Calculated properties

Formula & Symmetry & Method & Result \\
\hline
Pd$_{6}$Cu$_{5}$Se & Immm, orthorhombic & r2SCAN & interband contribution to ε$_{2}$ at 3 eV 11; interband contribution to ε$_{2}$ at 5 eV 6.0 \\
Ba2AgZn3Sb4 & P-4m2 & r2SCAN+rVV10 & interband contribution to ε$_{2}$ at 0.5 eV 14; interband contribution to ε$_{2}$ at 0.75 eV 9.5; interband contribution to ε$_{2}$ at 1 eV 9.4; interband contribution to ε$_{2}$ at 1.25 eV 9.4; interband contribution to ε$_{2}$ at 1.5 eV 9.1; interband contribution to ε$_{2}$ at 2 eV 11 \\
PtGa & Pnma, orthorhombic & r2SCAN & interband contribution to ε$_{2}$ at 3 eV 12; interband contribution to ε$_{2}$ at 5 eV 8.6 \\
Ca2Au3Ga4Sn & P-4m2 & r2SCAN & interband contribution to ε$_{2}$ at 0.5 eV 79; interband contribution to ε$_{2}$ at 0.75 eV 53; interband contribution to ε$_{2}$ at 1 eV 27; interband contribution to ε$_{2}$ at 1.25 eV 16; interband contribution to ε$_{2}$ at 1.5 eV 15; interband contribution to ε$_{2}$ at 2 eV 19 \\
Ca$_{2}$Ir$_{2}$ZnSn$_{3}$ & Cm, monoclinic & r2SCAN & interband contribution to ε$_{2}$ at 0.5 eV 55; interband contribution to ε$_{2}$ at 0.75 eV 40; interband contribution to ε$_{2}$ at 1 eV 24; interband contribution to ε$_{2}$ at 1.25 eV 19; interband contribution to ε$_{2}$ at 1.5 eV 19; interband contribution to ε$_{2}$ at 2 eV 12 \\
orthorhombic Y4GaCTe & Cmcm & r2SCAN & interband contribution to ε$_{2}$ at 0.5 eV 39; interband contribution to ε$_{2}$ at 0.75 eV 23; interband contribution to ε$_{2}$ at 1 eV 21; interband contribution to ε$_{2}$ at 1.25 eV 20; interband contribution to ε$_{2}$ at 1.5 eV 20; interband contribution to ε$_{2}$ at 2 eV 14 \\
MoRuRhPt & Pmmm & r2SCAN & interband contribution to ε$_{2}$ at 3 eV 26; interband contribution to ε$_{2}$ at 5 eV 6.6 \\
CaNi6Cu6 & Immm & r2SCAN & interband contribution to ε$_{2}$ at 0.5 eV 86; interband contribution to ε$_{2}$ at 0.75 eV 54; interband contribution to ε$_{2}$ at 1 eV 36; interband contribution to ε$_{2}$ at 1.25 eV 30; interband contribution to ε$_{2}$ at 1.5 eV 24; interband contribution to ε$_{2}$ at 2 eV 17 \\
ScMg2Ni & Cmcm & r2SCAN & interband contribution to ε$_{2}$ at 3 eV 9.3; interband contribution to ε$_{2}$ at 5 eV 4.6 \\
Cu$_{3}$Sn & P6$_{3}$/mmc, hexagonal & r2SCAN & interband contribution to ε$_{2}$ at 0.5 eV 75; interband contribution to ε$_{2}$ at 0.75 eV 26; interband contribution to ε$_{2}$ at 1 eV 11; interband contribution to ε$_{2}$ at 1.25 eV 5.5; interband contribution to ε$_{2}$ at 1.5 eV 6.9; interband contribution to ε$_{2}$ at 2 eV 26 \\
Sr$_{2}$Zn$_{7}$Si & P$\bar{4}$m2, tetragonal & r2SCAN & interband contribution to ε$_{2}$ at 0.5 eV 87; interband contribution to ε$_{2}$ at 0.75 eV 47; interband contribution to ε$_{2}$ at 1 eV 26; interband contribution to ε$_{2}$ at 1.25 eV 19; interband contribution to ε$_{2}$ at 1.5 eV 14; interband contribution to ε$_{2}$ at 2 eV 20 \\
BaPdPtGa$_{2}$ & I$\bar{4}$m2, tetragonal & r2SCAN & interband contribution to ε$_{2}$ at 3 eV 8.6; interband contribution to ε$_{2}$ at 5 eV 5.3 \\